DFT results

At the DFT-PBEsol level, CoPtSi2 (#26) shows a length of lattice vector a of 3.374 Å, a b-axis length of 5.906 Å, a unit-cell parameter c of 5.275 Å, a crystal density of 9.803 g/cm^3, an average nearest-neighbour interatomic distance of 2.296 Å and a closest atom–atom distance of 2.265 Å.
According to DFT (LDA), ordered HfTa0.5Nb0.5N2 (#187) has an electronic density of states near the Fermi level (within about 0.4 eV) of 0.347 states/eV per atom.
At the rev-vdW-DF2 level, the point defect P_Te (next to 3 W) in ordered W0.5Mo0.5Te2 (#187) (1/16 substitution) (remark: doubtful: the moment doesn't fit the electron count, so bands are partly filled on this k-mesh) shows a total magnetic moment per cell of 0.733 μB and a largest atomic spin magnetic moment of 0.093 μB.
At the HSE06@PBE level, B1 YN (001) (17.2 Å thick layer) shows an electron affinity (EA) of 2.63 eV.
According to MACE-MPA-0 (machine-learned potential), ordered In0.5Ga0.5ScO3 (#146) has a formation energy from the elements of -2.73 eV/atom.
According to DFT-r2SCAN, Br substituting for S in a sheet of WSSe (1 in 12) (remark: doubtful) has a workfunction of 3.56 eV.
At the DFT-HSE06 level, pyrochroite H2MnO2 (remark: not the ground state) shows a largest atomic spin magnetic moment of 4.609 μB. Experimentally, it has an ordered moment of 4.9 μB (trigonal, for Mn, 4.2 K).
At the DFT-r2SCAN level, TiTaGe2Si2 (110) (#22) (8.4 Å thick layer) shows a workfunction of 4.20 eV.
At the DFT-HSE06 level, thortveitite-type Sc2Si2O7 (110) (15.2 Å thick layer) shows an electron affinity (EA) of 2.24 eV.
At the revTPSS level, ordered Ge0.5Si0.5O2 (110) (#20) (15.2 Å thick layer) (remark: doubtful: it includes the strain energy of another functional's geometry) shows a γ_surf of 0.84 J m⁻².
According to DFT-HSE06, a two-dimensional crystal of MgSn4GeO6 (remark: doubtful) has an electron affinity (EA) of 2.50 eV.
At the PW91 level, a (100) surface slab of PdSn (film thickness ~9 Å) shows a workfunction of 4.32 eV.
According to DFT-r2SCAN, Co3Pt (111) (#221) (8.3 Å thick layer) has a workfunction of 5.02 eV.
According to DFT (LDA), ordered In0.6Al0.4As (100) (#44) (6.3 Å thick layer) (remark: doubtful: it includes the strain energy of another functional's geometry) has a γ_surf of 0.77 J m⁻².
At the PET-MAD-S 1.6 (machine-learned potential) level, ordered Ba2Hg0.5Cd0.5Sn (#166) shows an isotropic shear modulus μ (Hill approximation) of 17.18 GPa, a Young's modulus (Voigt–Reuss–Hill average) of 42.98 GPa, a second-order elastic constant C11 of 53.37 GPa, a second-order elastic constant C12 of 17.44 GPa, a second-order elastic constant C13 of 14.78 GPa and a second-order elastic constant C33 of 57.73 GPa.
According to PET-OMAD-S (machine-learned potential), ordered PdSeTe0.5S0.5 (#4) has a bulk modulus of 39 GPa.
At the BLYP level, the neutral point defect Li_i in ordered In0.5Ga0.5P0.5Sb0.5 (#25) (relative to the pure elements, supercell of 32 atoms) (remark: doubtful: it includes the strain energy of another functional's geometry) shows a formation enthalpy of 0.08 eV.
According to DFT-PBEsol, NiPdSi (#38) has a crystal density of 8.534 g/cm^3, an average nearest-neighbour interatomic distance of 2.339 Å, a length of lattice vector a of 3.195 Å, a b-axis length of 11.20 Å, a unit-cell parameter c of 6.303 Å and an avg. distance from Ni to its 4 NNs of 2.383 Å.
According to HSE06@PBE, CdIn2Se4 (101) (#121) (5.3 Å thick layer) has an ionization energy of 6.48 eV.
At the DFT-PBE level, the point defect In_Al in ZnAl (#166) (1/16 substitution) shows a ΔE_sub of 0.58 eV.
At the EAM (force field) level, Al2Cu (110) (#71) (9.0 Å thick layer) shows a γ_surf of 1.17 J m⁻².
At the DFT-PBEsol level, PtInGa (110) (#216) (10.9 Å thick layer) shows a γ_surf of 1.01 J m⁻².
At the DFT (LDA) level, ordered PbTe0.25S0.75 (#221) (remark: doubtful: it includes the strain energy of another functional's geometry) shows a ΔH_mix relative to PbS (Fm-3m) and PbTe (Fm-3m) of 73.70 meV atom⁻¹.
At the PBE+D3 level, CdHgTe2 (P-4m2) shows a ΔH_mix relative to CdTe (F-43m) and HgTe (F-43m) of 5.010 meV atom⁻¹.
According to DFT-PBEsol, Ba2AgSb (110) (#225) (8.7 Å thick layer) has an electron affinity (EA) of 2.80 eV.
At the PET-MAD-S 1.6 (machine-learned potential) level, W2MoSi6 (100) (#12) (15.7 Å thick layer) shows a γ_surf of 2.16 J m⁻².
At the DFT-PBE level, Ta6C2N (11-20) (#149) (10.8 Å thick layer) shows a γ_surf of 3.45 J m⁻².
At the DFT-PBE level, YInGa4Al2N8 (#8) shows a volume of 12.7 A^3/atom.
According to RPBE, Mn substituting for Fe in pyrite FeS2 (Pa-3) (1 in 8) has a theoretical electronic gap between occupied and empty levels of 0.195 eV.
According to LAK, In2O3 (110) (#12) (12.7 Å thick layer) (remark: doubtful: it includes the strain energy of another functional's geometry) has a γ_surf of 1.54 J m⁻².
At the PW91 level, TaWN2 (010) (#26) (17.5 Å thick layer) shows a workfunction of 4.40 eV.
According to PW91, a two-dimensional crystal of 3R-WS2 (2L) (remark: doubtful) has an electron affinity (EA) of 3.87 eV.